Calculated properties

Calculations on gaseous La(OH)(OEt)2⁺ (doublet, cation of: diethoxo(hydroxo)lanthanum) with ωB97X-D3(BJ) yield a shortest La-O distance (center to ligand) of 2.102 Å, a longest La-O distance (center to ligand) of 2.544 Å, a smallest O-La-O angle of 98 degrees and a largest O-La-O angle of 112 degrees.
With r²SCAN, we obtain for interstitial H near the interface of Si3N4 on the polar faces of GaN (2.7 Å into the amorphous Si3N4 from interface 1, the Ga face, (0001), of GaN against Si3N4, bonded to 1 N at charge +2, bonded to 1 Si at charge -1) (remark: one site in one model; one charge is only metastable; the glass itself may hold the carrier; the defect moves or rebonds away from this site; the same calculation in HSE06 missed its lab check) a transition level above valence band of GaN (+2/+1) of -0.56 eV.